Calculated properties

Calculations on tris(methylcyclopentadienyl)yttrium adsorbed on a full inhibitor layer of aniline (bound by aniline + OH* → C6H6N* + H2O; 4.2 per nm²), less one molecule per cell, on amorphous HfO₂ surface bearing 6.7 OH groups per nm² (A = 1.19 nm² per cell) with transition-state theory on rev-vdW-DF2//r2SCAN+rVV10 (remark: not checked against measurements; one patch of a glass that a learned potential made; with estimated vibrations) yield a molecular desorption activation energy from the local Arrhenius slope at 250 °C of 0.73 eV, a 150 °C rate constant for desorption as the intact molecule, as log10(k/s⁻¹) of 9.5, a 250 °C rate constant for desorption as the intact molecule, as log10(k/s⁻¹) of 11.2 and a 350 °C rate constant for desorption as the intact molecule, as log10(k/s⁻¹) of 12.3.